Computed values

Compound	Space group	Case	Functional	Remark	Result
baddeleyite-type hafnium(IV) oxide	-	Fe substitutional on Hf (Fe(Hf)), total magnetic moment 5 μB for q = -1 and 4 μB for q = -2	r2SCAN	such barriers missed their lab check, and real ones can be far lower	classical activation energy for electron capture at charge -1, from the CC diagram 0.14 eV; Marcus barrier height for electron trapping at the defect with charge -1 0.13 eV
beta-Si3N4	P63/m	Pb on Si's site, net spin 0 μB at charge 0 and 1 μB at charge -1	r2SCAN	one charge is never the lowest (negative U); such barriers missed their lab check, and real ones can be far lower	classical activation energy for electron capture at charge 0, from the CC diagram 0.24 eV; Marcus barrier height for electron trapping at the defect with charge 0 0.19 eV; classical hole trapping barrier from configuration-coordinate potential energy curves, defect charge -1 before capture 1.67 eV; Eb (Marcus), hole capture, q = -1 1.46 eV